compound	system	theory	remark	Sc(film)–Cu(electrode) contacts per unit interface area [per nm²]	shortest Sc(film)–Cu(electrode) distance [angstrom]	average length of interfacial contacts between Sc atoms of the film and Cu atoms of the electrode [angstrom]
a shorted capacitor of wurtzite Ga0.67Sc0.33N (0001) between Cu(111) electrodes	8 cation planes thick, ordered alloy with zigzag chains of the rarer cation, fcc Cu strained to fit the film, abrupt single-domain model, at the interface that the polarization points away from	r2SCAN+rVV10	not checked against measurements	15.3	2.72	3.12